compound & symmetry & functional & result \\
\hline
Zn2AgB & R3m & PBEsol & resistivity times mean free path, ρλ (in the basal plane) 9.094 10⁻¹⁶ Ω m²; resistivity times mean free path, ρλ (along c) 14.09 10⁻¹⁶ Ω m² \\
hexagonal Ag2LaZn3 & P6/mmm & LDA & formation energy -0.29 eV/atom \\